{"formula": "Cd₂Al₈Sb₂AsP₅Se₂", "sg": "Pm", "xc": "WC", "remark": "doubtful: it includes the strain energy of another functional's geometry", "enthalpy of mixing ΔH_mix from the Pm end members CdAl₄SbAs₃Se and CdAl₄SbP₃Se [meV per atom]": -0.122}